Calculated properties

Within HSE, a (112̄0)-oriented surface of ZnInAsSe [R3m, #160] (12.5 Å thin film) is found to have an E_vac − E_VBM of 5.67 eV.